Computed values

Task: estimate the MS2 result for rock salt niobium carbide (remark: the same as its TO mode, since it is a metal in this method).
Answer: Γ-point LO phonon wavenumber 544 cm^-1

Task: estimate the PBE+D3 result for rubidium chlorate in R3m (remark: the highest of several in any direction).
Answer: Γ-point LO phonon wavenumber 976 cm^-1

Task: estimate the r2SCAN+D3 result for matlockite-type bismuth oxyiodide (remark: the highest of several in any direction).
Answer: Γ-point LO phonon wavenumber 498 cm^-1

Task: estimate the r2SCAN result for cadmium chloride in R-3m (remark: the highest of several in any direction).
Answer: Γ-point LO phonon wavenumber 234 cm^-1

Task: estimate the HSE06 result for vacancy-ordered double perovskite cesium tin(IV) iodide (remark: the highest of several).
Answer: Γ-point LO phonon wavenumber 178 cm^-1

Q: What does PBEsol give for fluorite europium(II) fluoride (remark: the same as its TO mode, since it is a metal in this method)?
A: The Γ-point LO phonon wavenumber is 175 cm^-1.
Experiment gives it a zone-centre LO phonon of 347 cm⁻¹ (fluorite, 298 K).

Task: estimate the HSE06+D3 result for Rb2ZrF6 in P-3m1 (remark: the highest of several in any direction).
Answer: Γ-point LO phonon wavenumber 590 cm^-1

Q: What does PBE give for rock salt europium selenide (remark: the same as its TO mode, since it is a metal in this method)?
A: The Γ-point LO phonon wavenumber is 133 cm^-1.
As measured, it has a zone-centre LO phonon of 176 cm⁻¹ (cubic, 4.2 K, Raman scattering).

Task: estimate the BLYP result for antimonselite (antimony selenide) (remark: it relaxed far from the starting structure; the highest of several in any direction).
Answer: Γ-point LO phonon wavenumber 220 cm^-1

Task: estimate the revPBE result for delafossite cuprous ferrite in R-3m (remark: the highest of several in any direction).
Answer: Γ-point LO phonon wavenumber 587 cm^-1

Q: What does PBE give for silver tungstate in Pnn2 (remark: the highest of several in any direction)?
A: The Γ-point LO phonon wavenumber is 859 cm^-1.

Task: estimate the r2SCAN+D4 result for scheelite-type strontium molybdate in I41/a (remark: the highest of several in any direction).
Answer: Γ-point LO phonon wavenumber 920 cm^-1

Task: estimate the HSE06 result for tetragonal barium molybdate (remark: the highest of several in any direction).
Answer: Γ-point LO phonon wavenumber 935 cm^-1

Q: What does r2SCAN give for YAG (Y3Al5O12) in Ia-3d (remark: the highest of several)?
A: The Γ-point LO phonon wavenumber is 859 cm^-1.

Q: What does PBE0 give for tantalum(V) nitride in Cmcm (remark: the highest of several in any direction)?
A: The Γ-point LO phonon wavenumber is 982 cm^-1.

Q: What does B3LYP give for rutile SnO2 in P42/mnm (remark: the highest of several in any direction)?
A: The Γ-point LO phonon wavenumber is 726 cm^-1.

Q: What does r2SCAN+rVV10 give for chalcopyrite AgGaS2 in I-42d (remark: the highest of several in any direction)?
A: The Γ-point LO phonon wavenumber is 395 cm^-1.

Q: What does RPBE give for bismoclite (bismuth oxychloride) (remark: it relaxed far from the starting structure; the highest of several in any direction)?
A: The Γ-point LO phonon wavenumber is 500 cm^-1.

Q: What does r2SCAN0 give for pyrope (Mg3Al2Si3O12) (remark: the highest of several)?
A: The Γ-point LO phonon wavenumber is 1092 cm^-1.

Q: What does r2SCAN+D4 give for Cs2HfF6 in P-3m1 (remark: the highest of several in any direction)?
A: The Γ-point LO phonon wavenumber is 534 cm^-1.

Q: What does PBE give for zircon-type holmium phosphate (remark: the highest of several in any direction)?
A: The Γ-point LO phonon wavenumber is 1139 cm^-1.

Task: estimate the HSEsol result for cubic perovskite strontium titanate (remark: the highest of several).
Answer: Γ-point LO phonon wavenumber 805 cm^-1

Task: estimate the r2SCAN+rVV10 result for hübnerite (manganese tungstate) (remark: the highest of several in any direction; with HSE06's ε∞).
Answer: Γ-point LO phonon wavenumber 880 cm^-1

Task: estimate the PBE0 result for Cs2AgBiBr6 in Fm-3m (remark: the highest of several).
Answer: Γ-point LO phonon wavenumber 171 cm^-1

Task: estimate the LDA result for lanthanum hafnate pyrochlore (remark: the highest of several).
Answer: Γ-point LO phonon wavenumber 652 cm^-1

Task: estimate the r2SCANh result for zirconium trisulfide in P21/m (remark: the highest of several in any direction).
Answer: Γ-point LO phonon wavenumber 554 cm^-1

Task: estimate the r2SCAN result for LiNiPO4 in Pnma (remark: the highest of several in any direction; with HSE06's ε∞).
Answer: Γ-point LO phonon wavenumber 1178 cm^-1

Task: estimate the HSE06+D3 result for calcite-type FeBO3 in R-3c (remark: D3 may have made this false; the highest of several in any direction).
Answer: Γ-point LO phonon wavenumber 1405 cm^-1

Task: estimate the HSE06+D3 result for cadmium silicon phosphide chalcopyrite (remark: the highest of several in any direction).
Answer: Γ-point LO phonon wavenumber 539 cm^-1

Q: What does BLYP give for thiospinel zinc thiochromite (remark: the highest of several)?
A: The Γ-point LO phonon wavenumber is 350 cm^-1.

Task: estimate the HSE06+D3 result for ferroelectric sodium nitrite (remark: the highest of several in any direction).
Answer: Γ-point LO phonon wavenumber 1486 cm^-1

Q: What does r2SCAN0 give for YLF in I41/a (remark: the highest of several in any direction)?
A: The Γ-point LO phonon wavenumber is 597 cm^-1.